GeSi3 (space group P-4m2), interstitial Mg; a hydrogen-like model (on r2SCAN's band mass) (remark: a hydrogen-like estimate); donor transition level below the conduction band minimum 0.03 eV; deepest defect energy level (above the VBM or below the CBM, whichever is closer) 0.12 eV
rhombohedral Ag₂Zn(CO₃)₂ (space group R3̄, no. 148), point defect Tl_Zn; r2SCAN, against HSE06's band edges; donor transition level below the conduction band minimum 1.38 eV; acceptor level position above Ev 1.75 eV; deepest defect energy level (above the VBM or below the CBM, whichever is closer) 1.38 eV
tetragonal Ag₂HgSiSe₄ (space group I4̄2m, no. 121), point defect Niᵢ; r2SCAN+rVV10, against HSE06's band edges; donor transition level below the conduction band minimum 0.35 eV; deepest defect energy level (above the VBM or below the CBM, whichever is closer) 0.45 eV
tetragonal SrHfO₃ (space group I4/mcm, no. 140), point defect Znᵢ; r2SCAN, against HSE06's band edges; donor transition level below the conduction band minimum 1.72 eV; acceptor level position above Ev 5.04 eV; deepest defect energy level (above the VBM or below the CBM, whichever is closer) 1.72 eV